{"formula": "TiSnSi2O8", "sg": "Immm, orthorhombic", "case": "lattice fixed to that of SnGeSi2O8", "xc": "DFT (PBE)", "mean distance to the nearest neighbour [Å]": 1.826, "mean distance from the Ti site to its 6 nearest neighbours [Å]": 1.955}
{"formula": "Sr2FeNbO6", "sg": "P4/mmm", "case": "on the lattice of Sr2AlNbO6", "xc": "DFT (PBE)", "mean distance to the nearest neighbour [Å]": 2.103, "mean distance from the Fe site to its 6 nearest neighbours [Å]": 1.979}
{"formula": "NaMgAs", "sg": "P4/nmm, tetragonal", "case": "biaxially strained by -2.25% in the (001) plane, cell otherwise fixed", "xc": "DFT (PBEsol)", "mean distance to the nearest neighbour [Å]": 2.755, "shortest distance from Na to its first shell of neighbours [Å]": 2.940, "longest distance from Na to its first shell of neighbours [Å]": 3.582}
{"formula": "SrNbO3", "sg": "Pnma", "case": "+1.2% shear strain between [010] and [100]", "xc": "DFT (PBE)", "mean distance to the nearest neighbour [Å]": 2.165, "shortest distance from Sr to its first shell of neighbours [Å]": 2.676, "longest distance from Sr to its first shell of neighbours [Å]": 3.132}
{"formula": "Zr3O", "sg": "R-3c, rhombohedral", "case": "uniaxial [0001] strain of +1.5%, laterally clamped", "xc": "DFT (PBE)", "mean distance to the nearest neighbour [Å]": 2.284, "shortest distance from Zr to its first shell of neighbours [Å]": 2.284, "longest distance from Zr to its first shell of neighbours [Å]": 2.284}
{"formula": "α-Si3N4", "case": "[11-20], [0001] shear strain component = +3%", "xc": "DFT (PBE)", "mean distance to the nearest neighbour [Å]": 1.739, "shortest distance from Si to its first shell of neighbours [Å]": 1.729, "longest distance from Si to its first shell of neighbours [Å]": 1.766}
{"formula": "GaScS3", "case": "sheet", "xc": "PBE+D3(BJ)", "mean distance to the nearest neighbour [Å]": 2.346, "height between the outermost atoms [Å]": 5.946, "lattice constant a [Å]": 3.513, "lattice constant b [Å]": 14.25, "mean distance from the Ga site to its 3 nearest neighbours [Å]": 2.341}
{"formula": "YIn2GaO6", "sg": "R3", "case": "on the lattice of ScIn2GaO6", "xc": "DFT (PBE)", "mean distance to the nearest neighbour [Å]": 2.043, "mean distance from the Y site to its 6 nearest neighbours [Å]": 2.245}